Simulation summary

TiHf₂NbO₈ (space group Pmmm)
functional: DFT-LDA
remark: doubtful: the smearing may have much effect on the result
net magnetic moment μ: 0.00 μB/atom

B2 CoFe
functional: DFT-LDA
net magnetic moment μ: 2.14 μB/atom
experiment: saturation moment per atom 2.35 μB (CsCl type (B2), atomically ordered)

BiVSe₄ (space group Cm)
functional: r2SCAN+rVV10
net magnetic moment μ: 0.11 μB/atom

Fe2CoNi (space group P2/m), +2% uniaxial strain along [010]
functional: LDA (VWN)
net magnetic moment μ: 1.83 μB/atom